According to PBEsol ΔSCF on r²SCAN+rVV10 geometries, a surface Co atom (bonded to 7 Si, and to S of the adsorbate; 0.4 Å below the adsorbate-free surface's top heavy atom) beside reacted SF4 (split into FS (on Co and Si) and 3 × F (on Si)) on CoSi$_2$(111) (bare, Si-Co-Si termination) (at a coverage of 0.91/nm²) (remark: its lab check passed, but had no case like this; its calibration, in a metal, may not carry over; other products may be lower) has a binding energy of the Co 2p3/2 photoemission line (zero at the Fermi level, calibrated using one measured line) of 778.72 eV.

At the r²SCAN ΔSCF on r²SCAN+rVV10 geometries level, a surface Co atom (bonded to 9 Co, and to C and W of the adsorbate; level with the adsorbate-free surface's top heavy atom; one of 2 alike) beside reacted W(CO)6 (split into C5O5W (on Co) and CO (on Co)) on clean Co(0001) surface (at a coverage of 1.19/nm²) (remark: its lab check passed, but had no case like this; its calibration, in a metal, may not carry over; other products may be lower; about the mean of a spin-split line) shows a binding energy of the Co 2p3/2 photoemission line (zero at the Fermi level, calibrated using one measured line) of 778.37 eV.